Formula & Functional & Remark & Calculated gate dielectric bandgap [eV] \\
\hline
GaN/SiO$_{0.44}$N$_{1.04}$ interface & dielectric-dependent PBE0 & a learned potential made the glass & 5.79 \\
GaN/Hf$_2$Ta$_2$O$_9$ interface & dielectric-dependent PBE0 & a learned potential made the glass & 5.88 \\